With harmonic transition-state theory on r2SCAN+rVV10//rev-vdW-DF2, we obtain for the cleavage of adsorbed SiH2Cl2 to adsorbed SiH2Cl plus adsorbed Cl on Ni/Si-terminated NiSi(111) precovered to 1.9 dmap per nm² (1.54 nm² cell, dmap: 1-dimethylamino-2-propoxide) (remark: the same calculation in rev-vdW-DF2 missed its lab check on clean surfaces' barriers; the layer has a lower arrangement that the search missed; the barrier may be too high, as the path starts above the reactants' lowest state; only an estimate, as no saddle converged) a log10 of the reverse rate coefficient in s⁻¹ per surface site at 300 °C, for unit coverages of the reacting species of -4.4 and a log10 of the reactive sticking coefficient at 300 °C, neglecting site blocking by the layer of -4.8.
Calculations on a C atom (bonded to H, O and 2 C) of intact adsorbed AlMe2(OiPr) on (111)-oriented TiN with one NH on every N site of the next growth layer (θ = 1.08 nm⁻²) with r2SCAN ΔSCF on r2SCAN+rVV10 geometries (remark: not checked against measurements; an idealized termination) yield an initial-state part of the C 1s shift (relative to C bonded to H, O and 2 C in gaseous AlMe2(OiPr), after adding the adsorbate-free surface's work function) of -1.18 eV.
Calculations on Ge diffusing by the vacancy mechanism in molybdenum monocarbide (space group P-6m2, hexagonal) (on the C sublattice, in a pair with one C vacancy) with r2SCAN meta-GGA (remark: this method missed its lab check) yield an extrinsic diffusion activation energy (fixed vacancy concentration) of 2.66 eV.
Calculations on an O atom (bonded to 3 In and 1 Zn; to 2 In and 2 Zn without the defect; 2.03 Å from the defect) at an O vacancy (charge 0; the missing O was bonded to 1 In and 3 Zn; nearest metals Zn at 1.6 Å, In at 1.6 Å, Zn at 2.2 Å, Zn at 2.8 Å and In at 3.3 Å) in amorphous InZnO_x (In/Zn = 1/2) with LAK on r2SCAN geometries (remark: such values missed their lab check; a learned potential made the glass; it may ionize in a larger cell; the sign means little, as η is near 1) yield a C_Q(¹⁷O) of 2.30 MHz.
With r2SCAN meta-GGA, we obtain for an O atom (bonded to 3 Ga; 2.76 Å from the defect) at an O vacancy (charge 0; the missing O was bonded to 3 Ga; nearest metals Ga at 1.6 Å, Ga at 1.7 Å, Ga at 2.1 Å, Zn at 2.8 Å and Ga at 3.0 Å) in amorphous GaZnO_x (Ga/Zn = 5/1) (remark: not checked against measurements; a learned potential made the glass; with the core hole its sign may differ) an initial-state O 1s core-level binding energy shift relative to the O average in the defect-free film of 0.00 eV and an O 1s BE shift (initial state only, same atom, defective minus pristine) of -0.21 eV.
With detailed balance with unit sticking on optB88-vdW//rev-vdW-DF2, we obtain for O2/Ir(100) (remark: the same calculation in rev-vdW-DF2 missed its lab check on binding energies) a log10 k_des(200 °C) in s⁻¹ of -4.3, a log10 k_des(300 °C) in s⁻¹ of -0.6 and a log10 k_des(400 °C) in s⁻¹ of 1.9.
Calculations on gaseous SiH2Cl2 (name: dichlorosilane (DCS)) with binary-encounter-Bethe (BEB) theory on G0W0 levels//ωB97X-D3(BJ) (remark: not checked against measurements) yield a total ionization cross section at an incident electron energy of 12 eV of 0.00779 Å², a total ionization cross section at an incident electron energy of 15 eV of 1.12 Å², a total ionization cross section at an incident electron energy of 20 eV of 3.80 Å², a total ionization cross section at an incident electron energy of 30 eV of 7.41 Å², a total ionization cross section at an incident electron energy of 50 eV of 10.1 Å² and a total ionization cross section at an incident electron energy of 70 eV of 10.4 Å².
With rev-vdW-DF2, we obtain for the AlH(CH3) adsorbate on the Al3Sc(111) slab with mixed Al–Sc termination and a pre-existing Cl adlayer of 8.6 atoms/nm² (surface cell area 1.16 nm²) (remark: an adsorbed state may be short-lived) a Bader charge on the adsorbate (net) of 0.80 e, a ΔΦ (after minus before adsorption) of -0.23 eV and a harmonic ν_max of the adsorbate of 3042 1/cm.
Calculations on a surface Ga atom (bonded to 3 O, and to N of the adsorbate; 1.0 Å below the adsorbate-free surface's top heavy atom) beside the adsorbed product of the step O-H* + O-Zr(NMe2)3* → (O)2Zr(NMe2)2* + HNMe2 (earlier: Zr(NMe2)4 binds at O-H and loses NMe2 as HNMe2) on amorphous InGaZnO4 with a surface OH density of 6.9 nm⁻² (θ = 0.86 nm⁻²) with HSE06 ΔSCF on r2SCAN+rVV10 geometries (remark: its lab check passed, but had no case like this; one small patch, and a learned potential made the glass; the surface is metastable, as it has a lower form; its calibration, in a metal, may not carry over; the product may have lower forms) yield a Ga 2p3/2 BE (vs. E_vac of the adsorbate-free surface, one-point calibration to experiment) of 1122.22 eV.
Calculations on the band of the symmetric Co-Mo stretch of Mo bonded to three Cl, five Co and O (mixed with the motion of the slab's own bonds; one mode per cell) at the reacting site after the step MoOCl4 → MoOCl3* + Cl* on bare cobalt (0001) substrate (cell area 0.8 nm²) with rev-vdW-DF2 (remark: the product may have lower forms) yield an avg. bond length (stretching bonds) of 2.214 Å.
With HSE06-D3//r2SCAN+rVV10, we obtain for NF3 on the clean rutile SnO2(110) surface (coverage 0.78 per nm², reacted: split into NO (with O from the surface, unbound) and 3 × F (on Sn), 3 F-N bonds opened) (remark: not checked against measurements; depends on the slab's thickness; other products may be lower) a reactive adsorption energy relative to the gas-phase molecule (negative = exothermic) of -6.09 eV.
Calculations on B on Ga's site next to Fe on Ga's site in wurtzite GaN (space group P63mc) (charge -1, spin 2, about C1 symmetry, nucleus: Ga with 4 N at 1.91 to 1.97 Å, 3.19 Å from the atom with the most spin) with PBEsol on HSE06 geometries yield a nuclear quadrupole coupling constant (NQCC) of gallium-69 of -10.7 MHz and a Voronoi spin population of the atom of 0.012 electrons.